Computed values

fluorinated bixbyite In2O3(111), with 10.1 F per nm², recoil ejection of O from the surface, PKA: O with 3 O–In bonds to the surface, depth from topmost atom: 1.27 Å, E_PKA = 7.199 eV, direction: outward normal, cell: 1.78 nm², temperature: 0 K, one trajectory
functional: r2SCAN molecular dynamics
instantaneous Ek of O in the surface-normal direction at 5.89 fs: 6.28 eV
instantaneous Ek of O in the surface-normal direction at 12.62 fs: 3.99 eV
instantaneous Ek of O in the surface-normal direction at 19.97 fs: 2.07 eV
instantaneous Ek of O in the surface-normal direction at 32.21 fs: 1.12 eV
instantaneous Ek of O in the surface-normal direction at 47.99 fs: 0.62 eV
instantaneous Ek of O in the surface-normal direction at 68.99 fs: 0.36 eV

initially clean Ru(0001) with 7.9 O atoms added per nm², recoil ejection of O from the surface, individual trajectory of oxygen recoiling perpendicularly outward from the very top of the slab, initial kinetic energy 5.819 eV, 3 O–Ru bonds to the surface, 0 K, 0.76 nm² cell
functional: r2SCAN molecular dynamics
instantaneous Ek of O in the surface-normal direction at 6.74 fs: 4.22 eV
instantaneous Ek of O in the surface-normal direction at 15.64 fs: 1.85 eV
instantaneous Ek of O in the surface-normal direction at 29.13 fs: 0.91 eV
instantaneous Ek of O in the surface-normal direction at 43.7 fs: 0.55 eV
instantaneous Ek of O in the surface-normal direction at 67.7 fs: 0.35 eV

Pt(111), with a quarter layer of O in fcc hollows (2×2), recoil ejection of O from the surface, individual trajectory of oxygen recoiling perpendicularly outward from the very top of the slab, initial kinetic energy 4.428 eV, 3 O–Pt bonds to the surface, 0 K, 1.07 nm² cell
functional: r2SCAN molecular dynamics
instantaneous Ek of O in the surface-normal direction at 7.76 fs: 3.10 eV
instantaneous Ek of O in the surface-normal direction at 18.26 fs: 1.33 eV
instantaneous Ek of O in the surface-normal direction at 34.55 fs: 0.55 eV
instantaneous Ek of O in the surface-normal direction at 55.55 fs: 0.28 eV

bare non-crystalline HfO₂, recoil ejection of O from the surface, PKA: O with 3 O–Hf bonds to the surface, depth from topmost atom: 1.21 Å, E_PKA = 11.13 eV, direction: outward normal, cell: 1.19 nm², temperature: 0 K, one trajectory
functional: r2SCAN molecular dynamics
remark: a learned potential made the glass
instantaneous Ek of O in the surface-normal direction at 59.83 fs: 0.84 eV
instantaneous Ek of O in the surface-normal direction at 77.35 fs: 0.60 eV